Computed values

Q: What does HSEsol give for Fe substituting for Ge in Ga2GeO5 (space group Pnnm) (1 in 4)?
A: The computed energy separation between the highest filled and lowest empty states is 1.825 eV, the net magnetic moment of the simulation cell (spin only) is 4 Bohr magnetons and the maximum spin magnetic moment on a single atom is 3.253 Bohr magnetons.

Q: What does HSE06 give for an antimony substitutional on aluminum in alpha-Ti3AlC2 (1 in 8)?
A: The DOS within ~0.4 eV of EF is 0.228 states/eV per atom.

Q: What does SevenNet-0 (machine-learned potential) give for cubic Rb3ScF6 (space group Fm-3m)?
A: The cell volume per atom is 21 Å3/atom.

Task: estimate the HSE06 result for triclinic Sr2Ca3IrPd (space group P-1) (remark: doubtful: it includes the strain energy of another functional's geometry).
Answer: E_f -0.3 eV per atom

Task: estimate the HISS result for a lithium substitutional on gallium in cubic V6IrGa (space group Pm-3) (1 in 4).
Answer: DOS within ~0.4 eV of EF 0.606 states/eV per atom

Task: estimate the r²SCAN result for a scandium substitutional on zirconium in hexagonal ZrZn3 (space group P63/mmc) (1 in 6).
Answer: energy of substitution -0.1 eV

Task: estimate the r²SCAN+D3(BJ) result for a sheet of WMo4S5Se5 (space group Cm) (2 layers) (remark: doubtful).
Answer: electron affinity (EA) 4.3 eV

Q: What does r²SCAN give for a bismuth substitutional on tin in cubic IrSn2 (space group Fm-3m) (1 in 16)?
A: The energy of substitution is 0.6 eV.

Task: estimate the PBEsol result for the neutral argon interstitial in tetragonal Ba2Sr2Pd (space group P4/mmm) (30-atom cell, from the pure elements).
Answer: E_f 1.2 eV

Q: What does PBEsol give for monoclinic Co2Ag2Cu3 (space group Cm)?
A: The DOS within ~0.4 eV of EF is 0.730 states/eV per atom, the near-EF spin polarization is -56.71 % and the maximum spin magnetic moment on a single atom is 1.649 Bohr magnetons.

Task: estimate the BEEF-vdW result for an aluminum substitutional on silicon in orthorhombic Cu2FeSiSe4 (space group Fmm2) (1 in 4) (remark: doubtful: it includes the strain energy of another functional's geometry).
Answer: energy of substitution -1.1 eV

Q: What does PBEsol give for a neutral Sc vacancy (next to 2 As, 3 Bi and 1 P) in Sc4PAsBi2 (space group P2/m) (32-atom cell)?
A: The DOS within ~0.4 eV of EF is 0.419 states/eV per atom.

Task: estimate the PBEsol result for a zirconium substitutional on calcium in cubic Ca6Ag16N (space group Im-3m) (1 in 12).
Answer: energy of substitution 0.8 eV

Q: What does r²SCAN give for the (11-20) surface of SrZn3 (space group R-3m) (4.3 Å film)?
A: The DOS within ~0.2 eV of EF is 0.793 states/eV per atom.

Q: What does PBEsol give for monoclinic YMg7C8N16 (space group C2/m) (close pair)?
A: The computed largest energy gap near the Fermi level is 3.179 eV and the computed energy separation between the highest filled and lowest empty states is 0.000 eV.

Task: estimate the rVV10 result for a lead substitutional on bismuth (5-fold site) in monoclinic BiAt (space group C2/m) (1 in 12) (remark: doubtful).
Answer: net magnetic moment of the simulation cell (spin only) 0.496 Bohr magnetons and maximum spin magnetic moment on a single atom 0.123 Bohr magnetons

Q: What does PBEsol give for a (11-20) slab of trigonal K2MgCoH6 (space group P-3m1) (8.6 Å film)?
A: The computed band-gap energy is 0.0 eV.

Task: estimate the PBEsol result for the (001) surface of Pt5Ni7 (space group C2/m) (5.5 Å film).
Answer: avg. NN distance rNN 2.519 angstrom, distance between the top and bottom atomic planes of the slab 3.807 angstrom and min. internuclear distance 2.462 angstrom

Task: estimate the TM result for a (100) slab of tetragonal MgRu2Sn2 (space group P4/mbm) (11.2 Å film) (remark: doubtful: it includes the strain energy of another functional's geometry).
Answer: surface energy per unit area 2.1 J/m²

Q: What does r²SCAN+rVV10 give for a neutral indium interstitial in triclinic In5Ga3Se7S (space group P1) (32-atom cell, from the pure elements) (remark: doubtful: it includes the strain energy of another functional's geometry)?
A: The E_f is 1.5 eV.

Task: estimate the MS0 result for a neutral carbon antisite on the sulfur site (site 2 of 2) in rhombohedral Y8CSe3S4 (space group R-3m) (32-atom cell, from the pure elements) (remark: doubtful: it includes the strain energy of another functional's geometry).
Answer: E_f 2.5 eV

Task: estimate the rev-vdW-DF2 result for monoclinic TiBrCl (space group Cm) (remark: doubtful: it relaxed to a cell whose proportions differ from the given one's by over 8%).
Answer: computed band-gap energy 0.7 eV

Q: What does r²SCAN give for the (010) surface of HfW2RuO8 (space group Cmm2) (6.9 Å film)?
A: The DOS within ~0.2 eV of EF is 0.511 states/eV per atom.

Task: estimate the WC result for a (0001) slab of rhombohedral Co3Al4 (space group R-3m) (19.2 Å film) (remark: doubtful: it includes the strain energy of another functional's geometry).
Answer: surface energy per unit area 1.8 J/m²

Task: estimate the HSE06 result for a phosphorus substitutional on selenium (site 1 of 3) in monoclinic WMo3Se6Te2 (space group Cm) (1 in 12) (remark: doubtful: it includes the strain energy of another functional's geometry).
Answer: energy of substitution 1.4 eV

Q: What does PBEsol give for a niobium substitutional on molybdenum in hexagonal VMo2CrN4 (space group P-6m2) (1 in 8)?
A: The energy of substitution is -1.0 eV.

Task: estimate the OFR2 result for a neutral palladium antisite on the tellurium site (next to 3 Pd) in trigonal ZrPdTe4 (space group P-3m1) (24-atom cell).
Answer: DOS within ~0.4 eV of EF 0.384 states/eV per atom

Q: What does WC give for a (101) slab of tetragonal BaCa (space group P4/nmm) (8.3 Å film)?
A: The workfunction is 2.6 eV.

Task: estimate the PBEsol result for a neutral Cd vacancy in CdHg2Te3 (space group Pmm2) (24-atom cell, from the pure elements).
Answer: E_f 2.1 eV

Task: estimate the OFR2 result for the neutral nitrogen vacancy (site 2 of 5) in rhombohedral Hf3ZrTiN5 (space group R3m) (40-atom cell, from the pure elements) (remark: doubtful: it includes the strain energy of another functional's geometry).
Answer: E_f 3.7 eV

Q: What does r²SCAN give for hexagonal Gd3Ag3SiGe2 (space group P-6)?
A: The magnetization M is 2.4 μB per atom.

Task: estimate the LDA result for a (100) slab of tetragonal Na2HgSe2 (space group I4/mmm) (10.6 Å film).
Answer: electron affinity (EA) 3.8 eV